## TiVMnN (space group I4mm)
r2SCAN results
field gradient Vzz (Ti): 1.71 ×10²¹ V/m²
field gradient's asymmetry (Ti): 0.00
quadrupole coupling size (Ti): 10.2 MHz
highest NQR line (Ti): 2.19 MHz
field gradient Vzz (V): -1.06 ×10²¹ V/m²
field gradient's asymmetry (V): 0.00

## Te2SO7 (space group Pmn2_1)
r2SCAN+rVV10 results
field gradient Vzz (Te): -45.0 ×10²¹ V/m²
field gradient's asymmetry (Te): 0.16
field gradient Vzz (S): -2.06 ×10²¹ V/m²
field gradient's asymmetry (S): 0.48
quadrupole coupling size (S): 3.45 MHz
highest NQR line (S): 1.79 MHz

## Bi2FeSnO6 (space group P2_1/c)
r2SCAN+U results
field gradient Vzz (Bi): 9.98 ×10²¹ V/m²
field gradient's asymmetry (Bi): 0.69
quadrupole coupling size (Bi): 102 MHz
highest NQR line (Bi): 16.3 MHz
field gradient Vzz (Fe): 15.4 ×10²¹ V/m²
field gradient's asymmetry (Fe): 0.54

## C11H14ClN3O (space group P21)
r2SCAN+rVV10 results
field gradient Vzz (O): -14.1 ×10²¹ V/m²
field gradient's asymmetry (O): 0.38
quadrupole coupling size (O): 8.70 MHz
highest NQR line (O): 2.54 MHz
field gradient Vzz (Cl): -3.35 ×10²¹ V/m²
field gradient's asymmetry (Cl): 0.48